Simulation summary

FePt2 in #12 / r2SCAN meta-GGA / site-projected magnetic moment of Fe 3.32 Bohr magnetons
In6PoO12 in R-3 / r2SCAN meta-GGA / mh (∥ ab) 17 m_e / hole eff. mass (c direction) 9.4 m_e
TiNb3Ga2 in #65 / r2SCAN meta-GGA / EFG Vzz (Ti) 2.73 ×10²¹ V/m² / η of the EFG at Ti 0.17 / absolute value of eQV_zz/h at the titanium nucleus 16.3 MHz / highest zero-field quadrupole resonance frequency of the Ti nuclei 3.48 MHz / EFG Vzz (Ga) -4.42 ×10²¹ V/m² / η of the EFG at Ga 0.73
Ti6MnGe2 in #189 / r2SCAN meta-GGA / unscreened intraband plasma energy 2.87 eV / smallest principal Drude plasma energy ħω_p 1.90 eV / lowest plasmon frequency 17.74 eV / −ε′/ε″ (633 nm) 0.01 / solar-weighted absorptance of an optically thick sample 43 % / T_lum (film thickness 10 nm) 25 %